Calculated properties

| crystal | space group | system | theory | remark | result |
|---|---|---|---|---|---|
| gas-phase reaction InH2Cl → InH2 + Cl | - | - | a collision-limit estimate on ωB97M-V//PBE0-D3(BJ) | not checked against measurements | common logarithm of an upper bound on the high-pressure-limit rate constant in s⁻¹ at 200 °C -29.4; common logarithm of an upper bound on the high-pressure-limit rate constant in s⁻¹ at 300 °C -21.5; common logarithm of an upper bound on the high-pressure-limit rate constant in s⁻¹ at 400 °C -15.9 |
| monoclinic (P21/c) HfO2 with Y on 12.5% of the cation sites and compensating vacancies on 3.12% of the O sites | - | stress-free, one quasi-random Hf28Y4O62 cell | r2SCAN meta-GGA | not checked against measurements | average high-frequency dielectric constant ε∞ 4.42 |
| alpha-Al2O3 | #167 | Cl_O–H_i center, charge +2, C1 symmetry, atom: the defect's H, with 1 O as neighbours | r2SCAN meta-GGA | - | highest single-atom vibrational wavenumber with all other atoms frozen 3211 cm⁻¹; second-highest vibrational wavenumber from the single-atom partial Hessian (all other atoms frozen) 1235 cm⁻¹; single-atom vibrational frequency in the softest direction with all other atoms frozen 917 cm⁻¹ |
| gas-phase ligand exchange Ir(EtCp)(chd) + AlH3 → IrH(chd) + AlH2(EtCp) | - | chd: 1,3-cyclohexadiene | transition-state theory with Eckart tunneling on PW6B95-D3(BJ)//ωB97X-D3(BJ) | not checked against measurements; in ωB97M-V at 300 °C it's limited by the products' separation, so only an upper bound | log10 of the high-pressure-limit rate constant (cm³ molecule⁻¹ s⁻¹) at 100 °C -28.0; log10 of the high-pressure-limit rate constant (cm³ molecule⁻¹ s⁻¹) at 200 °C -23.4; log10 of the high-pressure-limit rate constant (cm³ molecule⁻¹ s⁻¹) at 300 °C -20.4; log10 of the high-pressure-limit rate constant (cm³ molecule⁻¹ s⁻¹) at 400 °C -18.3 |
| a free-standing (011) film of 12 cation layers cut from non-polar orthorhombic (Pbcn) HfO2 | - | indexed on a 4.9 × 5.7 × 5.2 Å cell, bare | r2SCAN+rVV10 | not checked against measurements; the k-mesh can miss a band edge | electron affinity (EA) based on the bulk conduction band edge, averaged over the top and bottom surfaces 2.63 eV |
| InGaZnO4 (amorphous, bare surface) | - | surface In atom (bonded to 3 O; 1.3 Å below the adsorbate-free surface's top heavy atom) beside reacted Si2H6 (split into H3OSi (with O from the slab, with no bond to the surface) and SiH3 (on O)), 0.86 nm⁻² coverage | PBEsol ΔSCF on r2SCAN+rVV10 geometries | its lab check passed, but had no case like this; one small patch, and a learned potential made the glass; other products may be lower | In 3d5/2 binding energy shift relative to the substrate peak -0.17 eV |
| dissociation of adsorbed SiF3I into adsorbed SiF3 and I on Mo/Si-terminated tetragonal MoSi2(110) | - | - | RPBE//rev-vdW-DF2 | DFT didn't follow the whole path | activation energy (Ea) relative to the adsorbed reactant state 0.28 eV; transition-state energy relative to the gas-phase reactant 0.23 eV |
| amorphous Si2N2O with 1.7 NH2, 3.4 OH and 3.4 NH per nm² | - | reaction O-H* + HfCl4 → O-HfCl3* + HCl, 1.18 nm² cell, gas at 10 Pa | transition-state theory on rev-vdW-DF2//r2SCAN+rVV10 | this method missed its lab check on sticking probabilities; its edge-sharing tetrahedra may be unusually reactive; one patch of a glass that a learned potential made; the saddle may be that of another motion; the slab has a lower form | log10 of the reactive sticking probability at 250 °C -0.1 |
| Si-site S at the symmetric tilt grain boundary with (114) boundary plane and [1-10] tilt axis in C11b WSi2 | - | area per solute atom of 0.82 nm² | RPBE | not checked against measurements | Rice-Wang ΔW_sep per solute, no solute migration to a better surface site after cleavage (< 0 embrittling) -1.26 eV |
| GaN (P63mc) with Te on 6.25% of the N sites (2.7×10²¹ cm⁻³) | - | periodic array of neutral dopants, at the undoped r2SCAN lattice, no spin-orbit coupling | TASK on r2SCAN geometries | not checked against measurements; its carriers are neither clearly free nor bound; the valence band edge is ill-defined | calculated mean energy of the in-gap dopant band (VBM = 0) 0.62 eV; calculated onset of the in-gap impurity band (VBM set to zero) -0.19 eV; calculated high-energy edge of the impurity band in the forbidden gap, measured from the top of the valence band 1.18 eV; degree of filling of the impurity band in the forbidden gap 100 %; fraction of the in-gap impurity band localized on Te 39 %; proportion of the impurity-induced gap states on the tellurium atom's nearest neighbours 15 % |
| SiH(NMe2)3 adsorbed on a free monolayer of h-BN | - | undissociated, 0.74 molecules/nm² | ωB97M-V//r2SCAN+rVV10 | not checked against measurements | adsorbate binding energy Eb (more negative = stronger binding) -0.66 eV |
| diamond-cubic Ge | Fd-3m | C on Ge's site next to interstitial H, at the measured lattice, charge -1, C3v symmetry, local vibrational mode: the 3rd highest of 4, 2-fold degenerate | GGA-PBEsol | - | harmonic vibrational frequency (64-site supercell, single k-point) 578 cm⁻¹ |
| gas-phase reaction e + AlF(NH2)2 → NH2⁺ + AlF(NH2) + 2e | - | - | PBE0-D3(BJ)//ωB97X-D3(BJ) | not checked against measurements | Eth (thermochemical, 0 K) 15.49 eV |
| gaseous LaCl2(OH) | - | - | PBE0-D3(BJ) | - | dipole moment of the molecule, μ 4.21 D; E_HOMO -8.39 eV; calculated HOMO-LUMO energy gap 6.33 eV; ZPE correction to the electronic energy 35.9 kJ mol⁻¹; standard-state entropy at 298 K 367 J/(mol K); harmonic wavenumber of the most intense infrared absorption 588 cm⁻¹ |
| second transition state in the aqueous cleavage of the Si-O bond of Si(OH)-O at a corner of the cube Si8O12, whose other corners bear H (a cluster model of SiO2) by HF2⁻ | - | 3 further explicit waters, etchant at 1 mol/L, associative path; at this point: Si-O breaks and H transfer | ωB97M-V/SMD//B3LYP-D4 | - | Wiberg index of the scissile Si–O bond to the leaving group 0.33; q_IAO(central Si) 1.93 e; IAO charge q(O) of the leaving atom -0.91 e |
| bond scission of adsorbed CF2O that gives CFO* and F* on ruthenium (0001) | - | - | rev-vdW-DF2 | - | TS C···F distance (bond cleavage) 1.50 Å; absolute value of the transition-state imaginary frequency, frozen slab 50 cm⁻¹; Bader charge on the adsorbate in the transition state (net) -0.85 e; ZPE correction to Ea,fwd -0.02 eV |